BeZn3HgTe5 in P1; HSEsol (remark: doubtful: it includes the strain energy of another functional's geometry); ΔE_mix vs. I-4 BeZn4Te5 and I-4 BeHg4Te5: 1.776 meV per atom